Simulation summary

## amorphous Al₂O₃ bearing 7.2 fluorine atoms per square nanometer, F atom (in F3Si; bonded to Si, and to Al of the surface) of reacted SiF4 (split into F3Si (on Al, F and O) and F (on Al)), at a coverage of 0.90/nm²
r²SCAN ΔSCF on r²SCAN+rVV10 geometries results
remark: not checked against measurements; one small patch, and a learned potential made the glass; the surface is metastable, as it has a lower form; other products may be lower
F 1s core-electron binding energy shift (ΔCEBE) relative to F bound to Si in an isolated SiF₄ molecule: -1.03 eV
initial-state component of the F 1s binding energy shift with respect to F bound to Si in gaseous SiF₄: 0.60 eV
screening contribution to the F 1s binding energy shift with respect to F bound to Si in gaseous SiF₄: -1.63 eV